La2Bi (space group I4/mmm), (114) surface; DFT (r2SCAN); surface energy per unit area: 0.78 J/m²
orthorhombic CuZrGe (space group Pnma); DFT-PBEsol; net spin moment: 0.00 μB per atom
orthorhombic Mg3Li13 (space group Amm2); r2SCAN+rVV10; net spin moment: 0.00 μB per atom
hexagonal ZnPdPr (space group P-62m), compare: structure; DFT (LDA) (remark: 4f levels left out); V_LDA: 19.87 Å^3/atom; formation energy in the local density approximation: -0.648 eV/atom
Cs2Te2 (space group Pbam); r2SCAN+rVV10; atomic volume: 43.8 Å^3/atom
orthorhombic Al2Mn2B (space group Cmcm); DFT (r2SCAN); atomic volume: 11.9 Å^3/atom
trigonal Ga2Ca2S5 (space group P-3m1); hybrid DFT (HSE06); calculated energy gap: 1.76 eV
δ′-NbN (space group P63/mmc), interstitial Cl; DFT (r2SCAN) (remark: with one N atom pushed out of its site); volume occupied by a single inserted Cl atom: 22.4 Å³
Pb2Se5 (space group P1), interstitial S; the study of a defect (r2SCAN+rVV10, against HSE06's band edges); defect formation energy E_f (E_F at midgap, most favorable chemical potentials): 0.52 eV; midgap interstitial formation energy E_form relative to the elemental phase: 0.52 eV
ScZr2Ga2 (space group P4/mbm), (100) surface; DFT (r2SCAN); workfunction: 3.67 eV
SrMg2As2 (space group P-3m1); the study of doping limits (r2SCAN+rVV10, against HSE06's band edges); CBM energy minus n-type Fermi-level pinning energy: -0.40 eV; VBM-referenced Fermi energy at the hole-doping limit: -0.24 eV; min(n-type doping limit below CBM, p-type doping limit above VBM): -0.40 eV
tetragonal Ta3Te2 (space group P-4m2); r2SCAN+D4; E_form: 0.08 eV/atom